* bare Ru(0001) surface, reaction CoCp2 → C10H9Co* + H* (by C-H scission; CoCp2 = bis(cyclopentadienyl)cobalt) at a full inhibitor layer of aniline (bound by aniline → C6H6N* + ½ H2; 1.9 per nm²), surface cell area 1.57 nm²: optB88-vdW//r2SCAN+rVV10 (remark: not checked against measurements) ΔE$_{TS}$ (vs. separated reactants) -0.75 eV, E$_{TS}$ − E$_{IS}$, with the adsorbed state as initial state (IS) 0.39 eV, E$_{TS}$(inhibited) − E$_{TS}$(uninhibited), each at its best site 0.54 eV, reaction energy to the adsorbed products, relative to the separated reactants -1.54 eV
* bare Cu(110) surface, reaction Hf(NMe2)4 → Hf(NMe2)3* + NMe2* (Hf(NMe2)4 = tetrakis(dimethylamido)hafnium) at a full inhibitor layer of aniline (bound by aniline → C6H6N* + ½ H2; 3.7 per nm²), surface cell area 1.08 nm²: rev-vdW-DF2//r2SCAN+rVV10 (remark: not checked against measurements; an unconfirmed saddle) ΔE$_{TS}$ (vs. separated reactants) 1.90 eV, E$_{TS}$ − E$_{IS}$, with the adsorbed state as initial state (IS) 2.56 eV